Computed values

| Crystal | Symmetry | Functional | Result |
|---|---|---|---|
| PdAu3Zn2 | C2/m | r2SCAN meta-GGA | d<sub>NN</sub>(Au–Zn) 2.58 Å; d<sub>NN</sub>(Pd–Zn) 2.65 Å |
| Y2RuGeSi | C2/m | r2SCAN meta-GGA | d<sub>NN</sub>(Ru–Ge) 2.45 Å; d<sub>NN</sub>(Ru–Si) 2.50 Å; d<sub>NN</sub>(Y–Ge) 2.91 Å; d<sub>NN</sub>(Y–Si) 2.93 Å |